First-principles data

formula	space group	system	theory	Curie temperature by linear response [K]
V3O5(OH)	Cm	transition: Curie	PBE linear response, Monte Carlo	675
KMnCrSe2	I-4m2	transition: Curie	r2SCAN linear response, Monte Carlo	662
MnNiAs	F-43m	transition: Curie	PBE linear response, Monte Carlo	1075
CoFeF6	P-1	-	r2SCAN linear response, Monte Carlo	464